At the transition-state theory on r²SCAN+rVV10 with PBEsol's prefactor level, a lone W ad-atom on Mo(100) (remark: this method missed its lab check on barriers; the slab's magnetism may be an artefact) shows a Γ_hop per path in the easiest direction at 25 °C of 3.4e-26 s⁻¹, a Γ_hop per path in the easiest direction at 100 °C of 1.4e-18 s⁻¹, a Γ_hop per path in the easiest direction at 250 °C of 6.8e-10 s⁻¹ and a Γ_hop per path in the easiest direction at 400 °C of 4.4e-05 s⁻¹. At the transition-state theory on PBEsol with r²SCAN+rVV10's prefactor level, a single Ru adatom on Cu(111) with 0.25 ML Al substituted into the top layer (remark: not checked against measurements; functionals disagree on its spin; the added element's arrangement is assumed) shows a Γ_hop per path in the easiest direction at 25 °C of 6e+09 s⁻¹, a Γ_hop per path in the easiest direction at 100 °C of 1.9e+10 s⁻¹ and a Γ_hop per path in the easiest direction at 250 °C of 7.3e+10 s⁻¹. According to transition-state theory on r²SCAN+rVV10 with PBEsol's prefactor, a single W adatom on the W_0.75Mn_0.25 surface alloy on W(110) (alloyed in the top layer only) (remark: not checked against measurements; the added element's arrangement is assumed) has a Γ_hop per path in the easiest direction at 25 °C of 0.00021 s⁻¹, a Γ_hop per path in the easiest direction at 100 °C of 0.34 s⁻¹, a Γ_hop per path in the easiest direction at 250 °C of 1600 s⁻¹ and a Γ_hop per path in the easiest direction at 400 °C of 170000 s⁻¹. According to transition-state theory on r²SCAN+rVV10, a single Ag adatom on 1 ML pseudomorphic Ag/Ru(0001) (remark: not checked against measurements; the added element's arrangement is assumed; only a scale, as the barrier is under 3 kT) has a Γ_hop per path in the easiest direction at 25 °C of 2.4e+11 s⁻¹, a Γ_hop per path in the easiest direction at 100 °C of 3.3e+11 s⁻¹, a Γ_hop per path in the easiest direction at 250 °C of 4.8e+11 s⁻¹ and a Γ_hop per path in the easiest direction at 400 °C of 5.9e+11 s⁻¹. According to transition-state theory on RPBE with PBEsol's prefactor, a single Mo adatom on Ta(110) with Cr in a quarter of its top layer (remark: not checked against measurements; the added element's arrangement is assumed) has a Γ_hop per path in the easiest direction at 25 °C of 3.4e-13 s⁻¹, a Γ_hop per path in the easiest direction at 100 °C of 3.3e-08 s⁻¹, a Γ_hop per path in the easiest direction at 250 °C of 0.016 s⁻¹ and a Γ_hop per path in the easiest direction at 400 °C of 23 s⁻¹. According to transition-state theory on RPBE with r²SCAN+rVV10's prefactor, a single Cu adatom on bare TiN(100) (remark: the same calculation in r2SCAN+rVV10 missed its lab check on barriers; the program warned about an electronic state; only a scale, as the barrier is under 3 kT) has a Γ_hop per path in the easiest direction at 25 °C of 4e+11 s⁻¹, a Γ_hop per path in the easiest direction at 100 °C of 5.4e+11 s⁻¹, a Γ_hop per path in the easiest direction at 250 °C of 7.6e+11 s⁻¹ and a Γ_hop per path in the easiest direction at 400 °C of 9.2e+11 s⁻¹. At the transition-state theory on rev-vdW-DF2 level, a single Rh_ad on clean W2N(001) (β-Mo2N type, tetragonal) (remark: the same calculation in r2SCAN+rVV10 missed its lab check on barriers; the surface is metastable, as it has a lower form) shows a Γ_hop per path in the easiest direction at 25 °C of 6.7e-09 s⁻¹, a Γ_hop per path in the easiest direction at 100 °C of 7.6e-05 s⁻¹, a Γ_hop per path in the easiest direction at 250 °C of 3.2 s⁻¹ and a Γ_hop per path in the easiest direction at 400 °C of 1200 s⁻¹. At the transition-state theory on PBEsol with r²SCAN+rVV10's prefactor level, a single Mo atom adsorbed on a pseudomorphic Ru bilayer on Ir(111) (remark: not checked against measurements; the added element's arrangement is assumed) shows a Γ_hop per path in the easiest direction at 25 °C of 450 s⁻¹, a Γ_hop per path in the easiest direction at 100 °C of 42000 s⁻¹, a Γ_hop per path in the easiest direction at 250 °C of 7.4e+06 s⁻¹ and a Γ_hop per path in the easiest direction at 400 °C of 1.3e+08 s⁻¹. According to transition-state theory on PBEsol with r²SCAN+rVV10's prefactor, a lone Si ad-atom on Ag(111) (remark: the same calculation in r2SCAN+rVV10 missed its lab check on barriers; only a scale, as the barrier is under 3 kT) has a Γ_hop per path in the easiest direction at 100 °C of 2e+11 s⁻¹, a Γ_hop per path in the easiest direction at 250 °C of 4.5e+11 s⁻¹ and a Γ_hop per path in the easiest direction at 400 °C of 7.1e+11 s⁻¹. According to transition-state theory on r²SCAN+rVV10 with RPBE's prefactor, a single Cu adatom on S-covered Co(0001) (θ_S = 0.25 ML) (remark: not checked against measurements; the added element's arrangement is assumed) has a Γ_hop per path in the easiest direction at 25 °C of 27 s⁻¹, a Γ_hop per path in the easiest direction at 100 °C of 4300 s⁻¹, a Γ_hop per path in the easiest direction at 250 °C of 1.4e+06 s⁻¹ and a Γ_hop per path in the easiest direction at 400 °C of 3.4e+07 s⁻¹. At the transition-state theory on HSE06//r²SCAN+rVV10 with r²SCAN+rVV10's prefactor level, a lone zinc adatom on monolayer MoS2 (remark: the same calculation in r2SCAN+rVV10 missed its lab check on barriers; only a scale, as the barrier is under 3 kT) shows a Γ_hop per path in the easiest direction at 25 °C of 7.3e+11 s⁻¹, a Γ_hop per path in the easiest direction at 100 °C of 7.3e+11 s⁻¹, a Γ_hop per path in the easiest direction at 250 °C of 7.3e+11 s⁻¹ and a Γ_hop per path in the easiest direction at 400 °C of 7.3e+11 s⁻¹.